{"formula": "α-In₂Se₃-type In₂S₃ bilayer with AcBbA BcCaB stacking and the fourfold-coordinated cations of both layers next to the interface", "case": "bottom-up stacking notation, uppercase anions, clamped-ion calculation in an external out-of-plane field D/ε0 (up is positive)", "xc": "rev-vdW-DF2", "remark": "not checked against measurements", "slope of the potential step versus applied field (out-of-plane electronic polarizability per unit area divided by ε_0) [Å]": 15.83}
{"formula": "WS₂ (4 layers, stacked AbA BcB CaC AbA)", "case": "bottom-up stacking notation, uppercase anions, clamped-ion calculation in an external out-of-plane field D/ε0 (up is positive)", "xc": "HSE06 on r²SCAN+rVV10 geometries", "remark": "not checked against measurements", "slope of the potential step versus applied field (out-of-plane electronic polarizability per unit area divided by ε_0) [Å]": 20.18}
{"formula": "a bilayer of WSSe (S-W-Se from the bottom) on WSSe (Se-W-S from the bottom) in AbA BcB stacking", "case": "sites lettered from the bottom, anions in capitals, in an applied vertical field D/ε0, positive upward, atoms held fixed", "xc": "r²SCAN+rVV10", "remark": "not checked against measurements", "slope of the potential step versus applied field (out-of-plane electronic polarizability per unit area divided by ε_0) [Å]": 10.65}
{"formula": "4-layer stack of InSe in AbbA BccB AbbA BccB stacking", "case": "bottom-up stacking notation, uppercase anions, clamped-ion calculation in an external out-of-plane field D/ε0 (up is positive)", "xc": "rev-vdW-DF2", "remark": "not checked against measurements", "slope of the potential step versus applied field (out-of-plane electronic polarizability per unit area divided by ε_0) [Å]": 30.06}
{"formula": "α-In₂Se₃ vdW bilayer stacked AbBcA BaCcB with fourfold coordination in the two outer cation planes", "case": "bottom-up stacking notation, uppercase anions, clamped-ion calculation in an external out-of-plane field D/ε0 (up is positive)", "xc": "LDA", "remark": "not checked against measurements", "slope of the potential step versus applied field (out-of-plane electronic polarizability per unit area divided by ε_0) [Å]": 17.19}